{"formula": "an O vacancy near the interface of amorphous Al2O3 on amorphous SiO2", "case": "1.2 Å into the amorphous Al2O3 from interface 1", "xc": "hybrid DFT (HSE06)", "remark": "one site in one model; a metastable level; the glass itself may hold the carrier; the defect moves or rebonds away from this site; this method missed its lab check", "ε(0/-1) − E_VBM, a-Al2O3 [eV]": 5.19, "ε(-1/-2) − E_VBM, a-Al2O3 [eV]": 4.93}